Computed values

Q: What does r²SCAN+rVV10 give for a substrate-free HfO₂ film with a thickness of 12 cation layers, cut parallel to the (011) plane of the polar Pca21 crystal (polar axis c, with 1 × (OH⁻ added on the positive face and H⁺ added on the negative face) per 37 Å² cell) (remark: not checked against measurements)?
A: The spacing between cation layers 7 and 8 (counted from the polarization's positive face) is 1.769 Å, the spacing between cation layers 8 and 9 (counted from the polarization's positive face) is 1.791 Å, the spacing between cation layers 9 and 10 (counted from the polarization's positive face) is 1.752 Å, the spacing between cation layers 10 and 11 (counted from the polarization's positive face) is 1.855 Å and the spacing between cation layers 11 and 12 (counted from the polarization's positive face) is 1.606 Å.

Task: estimate the r2SCAN result for a Ga atom (bonded to 4 O; 3.79 Å from the defect) at interstitial H (charge -1; as H on metal; nearest metals Zn at 1.7 Å, In at 1.9 Å, Ga at 3.1 Å, Ga at 3.4 Å and Zn at 3.4 Å) in a-InGaZnO₄ at a low density of 5.53 g/cm³ (remark: not checked against measurements; a learned potential made the glass; usually not the lowest form at this charge; without the cell's charged background, about 0.2 eV higher per unit of positive charge; with the core hole its sign may differ).
Answer: initial-state Ga 1s binding-energy shift (relative to its element's mean in the defect-free film) -0.20 eV and initial-state Ga 1s binding-energy shift (relative to the same atom without the defect) 0.01 eV

Task: estimate the HSE06 on r²SCAN geometries result for an O atom (bonded to 1 In and 3 Zn; 3.68 Å from the defect) at an O vacancy (charge +2; the missing O was bonded to 1 Ga and 2 Zn; nearest metals Zn at 2.4 Å, Ga at 2.5 Å, Zn at 2.7 Å, Zn at 3.0 Å and Zn at 3.4 Å) in a-InGaZnO (In:Ga:Zn = 5:1:3) (remark: such values missed their lab check; a learned potential made the glass; includes a lasting rearrangement of the glass).
Answer: quadrupole coupling C_Q of ¹⁷O 4.21 MHz

Task: estimate the r²SCAN on r²SCAN+rVV10 geometries result for an F atom (bonded to Xe, and to Al of the surface) of intact adsorbed XeF2 on amorphous Al2O3 with 7.2 OH per nm² (coverage 0.90 per nm²) (remark: one small patch, and a learned potential made the glass; the surface is metastable, as it has a lower form; at best metastable, as a reacted form is lower; less sure, as electrons probably drifted into a level that the hole pulls down).
Answer: Bader charge of F (with the core hole, counting its charge) -0.03 e and adsorbate's gain of Bader electrons with the core hole (which overstates the charge transfer) 0.33

Q: What does scalar-relativistic r²SCAN give for an isolated pair of neutral Sb atoms (lowest electronic state found, spin-unrestricted)?
A: The expectation value of S² (0.8 Å apart) is 2.08, the expectation value of S² (0.9 Å apart) is 0.00, the expectation value of S² (1 Å apart) is 0.00, the expectation value of S² (1.1 Å apart) is 0.00, the expectation value of S² (1.2 Å apart) is 0.00 and the expectation value of S² (1.3 Å apart) is 0.00.

Q: What does HSE06 (relaxed in HSE06) give for F on O's site in amorphous In-Ga-Zn oxide (In:Ga:Zn = 2:3:1) (at an O site originally bonded to Ga at 1.86 Å, Ga at 1.87 Å, In at 2.30 Å, Fermi level at the conduction band minimum, against ½F2 and ½O2) (remark: a learned potential made the glass; not checked against measurements; one site in one model)?
A: The formation energy (charge +1) is -0.59 eV and the formation energy (charge -1) is 0.50 eV.

Q: What does vdW-DF2 give for Co(CO)₃(NO) on p(2×2)-O/Ru(0001), 0.25 ML O in hcp hollows (coverage 0.99 per nm², intact) (remark: not checked against measurements)?
A: The adsorption energy (negative if bound) is -0.59 eV.

Task: estimate the r²SCAN + one-dimensional multiphonon theory with HSE06 coupling result for a vacancy of Si in Si2N2O (Cmc21) (net spin 1 μB at charge +1 and 0 μB at charge 0) (remark: from an extrapolated curve; near or past the s-wave limit, so it only shows fast capture; such values missed their lab check badly, and real capture can be far faster).
Answer: direct multiphonon capture cross-section at 300 K (hole capture at charge 0) 2.4e-14 cm²

Q: What does r²SCAN+rVV10 give for the reaction Si-O + HF → Si-F + H-O of one molecule with one Si-O bond in organosilicate glass (SiCOH) with one methyl group to three Si (modelled as Si30C10O55H30) (at one 1.64 Å bond picked for a low transition state, with the attacked Si bonded to 3 O and 1 C, and the leaving O to 2 Si at an angle of 124° to the bond, before the molecule comes) (remark: the glass is a bond-switching model)?
A: The Bader charge of the attacked Si is 3.15 e and the Bader charge of the leaving O is -1.63 e.

Task: estimate the HISS result for self-trapped holes (a peroxide at charge +2) in amorphous In-Ga-Zn oxide (In:Ga:Zn = 2:1:1) (on atoms within a few Å of an O site at the top of the valence band, originally bonded to Zn at 1.92 Å, Zn at 1.98 Å, Zn at 2.09 Å, In at 2.13 Å) (remark: a learned potential made the glass; not checked against measurements, and a related check on crystals missed; one site in one model).
Answer: transition level below conduction band (+2/0) 1.96 eV and transition level above valence band (+2/0) 1.43 eV

Q: What does r2SCAN give for a free-standing 1.09 nm thick (110) film of Ir (Fm-3m) (8 atomic layers, with 9.5 H atoms/nm² adsorbed in an ordered layer on the top face, 300 K, current along [1-10]) (remark: not checked against measurements; for the clean film: a lower magnetic state may have been missed; for the clean film: magnetic here, unlike the bulk, perhaps spuriously; for the clean film: functionals differ widely on its moments)?
A: The ratio to the clean film's ballistic conductance (along the same crystal direction) is 1.06.

Q: What does ωB97M-V//r²SCAN+rVV10 give for the reaction ZnCl2(py)2* + 2 H* (on O) → Zn vacancy holding 2 H + ZnCl2(py)2(g) (py = pyridine) at a top Zn atom (originally bonded to 3 O) on bare wurtzite ZnO(10-10) (1.34 nm² cell) (remark: not checked against measurements; a state may be metastable)?
A: The desorption energy of the etch product is 3.28 eV.

Q: What does r2SCAN give for titanium nitride (TiN) (#225) (under a constant hydrostatic pressure of 4 GPa, in tension along [100], other stresses relaxed, stress and strain counted from the hydrostatic state) (remark: past the first instability in r2SCAN)?
A: The shortest Ti-N distance (among the unstrained crystal's neighbours, at the highest stress) is 2.06 Å and the longest Ti-N distance (among the unstrained crystal's neighbours, at the highest stress) is 2.42 Å.

Task: estimate the CCSD(T)//ωB97X-D3(BJ) result for dissociative electron attachment to gas-phase Se(NH₂) giving NH₂⁻ and Se (remark: not checked against measurements).
Answer: thermochemical threshold energy at 0 K 1.93 eV

Task: estimate the r²SCAN+rVV10 result for NbCl₅ adsorbed on the clean C54 TiSi₂(001) surface (coverage 0.64 per nm², intact) (remark: the thin slab distorts; the surface is metastable, as it has a lower form).
Answer: net Bader charge on the adsorbate -1.57 e and work function change on adsorption 1.34 eV

Q: What does ωB97M-V//ωB97X-D3(BJ) give for the gas-phase dissociation AlH2(OtBu)⁺ → AlH2 + OtBu⁺ (rearranged) (remark: not checked against measurements)?
A: The dissociation energy at 0 K is 1.61 eV.

Q: What does HSE06+rVV10 on r²SCAN+rVV10 geometries give for one Pd atom on a free-standing trigonal-prismatic (1H) MoSe₂ monolayer lacking one Se atom in the upper face and the Se atom directly beneath it (remark: not checked against measurements)?
A: The barrier to pass through the sheet from where it lands is 2.55 eV.

Task: estimate the ωB97M-V/SMD//B3LYP-D4 with no outer waters result for the aqueous conversion of [Cu(NH3)4(H2O)2]²⁺ (octahedral, doublet) to [Cu(NH3)4(H2O)]²⁺ (square pyramidal, doublet) (balanced by liquid water) (remark: not checked against measurements).
Answer: standard Gibbs energy change at 25 °C -6.2 kJ/mol

Task: estimate the r²SCAN ΔSCF on r²SCAN+rVV10 geometries result for an N atom (bonded to 2 H and N) of intact adsorbed N2H4 on pristine NiAl(110) (coverage 1.08 per nm²) (remark: not checked against measurements).
Answer: core-level N 1s binding-energy shift (relative to N bonded to 2 H and N in gaseous N2H4, after adding the adsorbate-free surface's work function) -1.31 eV, initial-state part of the N 1s shift (relative to N bonded to 2 H and N in gaseous N2H4, after adding the adsorbate-free surface's work function) 1.64 eV and final-state (screening) part of the N 1s shift (relative to N bonded to 2 H and N in gaseous N2H4, after adding the adsorbate-free surface's work function) -2.95 eV

Q: What does harmonic transition-state theory on RPBE//rev-vdW-DF2 give for the reaction Mo(CH3)Cp2Cl* → MoCp2Cl* + CH3* on Mo(110) (remark: the barrier may be far too high, as the path may not begin at the reactant's lowest pose; no saddle was found on the path)?
A: The log10 of the forward rate constant in s⁻¹ (200 °C) is 8.0, the log10 of the forward rate constant in s⁻¹ (300 °C) is 8.8, the log10 of the forward rate constant in s⁻¹ (400 °C) is 9.4 and the log10 of the backward rate constant in s⁻¹ (300 °C, per site at unit coverages) is 5.7.

Task: estimate the B2GP-PLYP-D3(BJ)//ωB97X-D3(BJ) result for the gas-phase dissociative ionization e⁻ + SiH2(OMe) → SiH2 + OCH3⁺ (rearranged) + 2 e⁻ (remark: not checked against measurements).
Answer: thermochemical threshold energy at 0 K 10.98 eV

Q: What does r²SCAN+rVV10 give for an individual cobalt atom adsorbed on the (100) surface of copper under an equibiaxial compressive strain of 1.5%?
A: The energy change on exchange with a surface atom is -0.205 eV.

Q: What does PBE0-D3(BJ)//ωB97X-D3(BJ) give for the gas-phase ion-pair formation e⁻ + RuBr(CO)2 → Ru(CO)2⁺ + Br⁻ + e⁻ (remark: not checked against measurements)?
A: The thermochemical threshold energy at 0 K is 7.69 eV.

Q: What does binary-encounter-Bethe (BEB) theory on Hartree-Fock orbitals with an ωB97M-V threshold give for gaseous SiO(OH) (name: hydroxooxosilicon) (remark: not checked against measurements)?
A: The electron-impact ionization rate coefficient (Maxwellian electrons, kT = 2 eV) is 8.7e-17 m³/s, the electron-impact ionization rate coefficient (Maxwellian electrons, kT = 3 eV) is 8.2e-16 m³/s, the electron-impact ionization rate coefficient (Maxwellian electrons, kT = 5 eV) is 6.1e-15 m³/s and the electron-impact ionization rate coefficient (Maxwellian electrons, kT = 10 eV) is 3.5e-14 m³/s.